Calculated properties

Calculations on gaseous RhCl(CO) with PBE0-D3(BJ)//ωB97X-D3(BJ) (remark: the singlet is spin-contaminated, so the true gap may be twice this) yield a spin-state splitting (singlet minus triplet) of 21.6 kJ mol⁻¹.
With PBE0-D3(BJ)//ωB97X-D3(BJ), we obtain for gaseous Mo(SiH3O)(OH)F2 (remark: the singlet is spin-contaminated, so the true gap may be twice this) a spin-state splitting (singlet minus triplet) of 33.4 kJ mol⁻¹.
Calculations on gaseous Ru(cymene) (cymene: p-cymene) with r2SCAN-D4//ωB97X-V (remark: the singlet is spin-contaminated, so the true gap may be twice this) yield a spin-state splitting (singlet minus triplet) of 36.2 kJ mol⁻¹.
Calculations on gaseous Mo(SiH3)I3 with PBE0-D3(BJ)//ωB97X-D3(BJ) (remark: the singlet is spin-contaminated, so the true gap may be twice this) yield a spin-state splitting (singlet minus triplet) of 34.5 kJ mol⁻¹.